First-principles data

We ran optB88-vdW on tetragonal NbWAl6 [P4/mmm] (remark: doubtful) and found that its density of states within about 0.4 eV of the Fermi level is 0.366 states/eV per atom.

We ran PBEsol on neutral molybdenum on the selenium site (Mo_Se) (site 3 of 3) in trigonal NbMoSSe3 [P3m1] (periodic cell with 24 atoms) and found that its density of states within about 0.4 eV of the Fermi level is 0.290 states/eV per atom.

When orthorhombic SnSiO4 [Pnc2] is calculated with PBE (remark: doubtful), the hole mass (harmonic mean over directions) is 1.956 m_e.

When a 2D sheet of trigonal MoSTe [P-3m1] (layer count 1) is calculated with PET-OMat-S+D3(BJ) (machine-learned potential), the cleavage energy is 0.5 J/m².

We ran LDA on the (110) surface of chalcopyrite copper gallium selenide (t_film = 8.0 Å) (remark: doubtful: it includes the strain energy of another functional's geometry) and found that its surface energy is 0.5 J/m².

We ran PBEsol on the (110) surface of Heusler MnCo2Sb (t_film = 6.3 Å) and found that its net moment is 1.2 μB per atom.

When orthorhombic Ti2CuAl [Pmmm] is calculated with r2SCAN, the energy of formation is -0.2 eV per atom.

When trigonal In2GaPAs2 [P3m1] is calculated with SevenNet-0 (machine-learned potential) (remark: without LO-TO splitting), the top optical phonon is 333 cm⁻¹.